Computed values

DFT (r2SCAN) run on Rb₂AgF₃ (space group C2/c) finished: avg. Bader vol. (Rb) = 26.0 Å^3, avg. Bader vol. (Ag) = 23.3 Å^3, avg. Bader vol. (F) = 17.3 Å^3